Calculated properties

At the r²SCAN level, Zr₂SiGe [Pmn2₁, no. 31] ((001) plane strained biaxially by -1%) shows a density of states within about 0.2 eV of the Fermi level of 0.227 states/eV per atom.
At the LDA level, AgIrMoW [Pmm2, no. 25] (uniaxial [100] strain of -0.8%) shows a density of states within about 0.2 eV of the Fermi level of 0.666 states/eV per atom, a mean Fermi velocity of 4.074 10⁵ m/s, an energy relative to the unstrained cell of 1.407 meV/atom and a uniaxial stress, positive in tension of -3.584 GPa.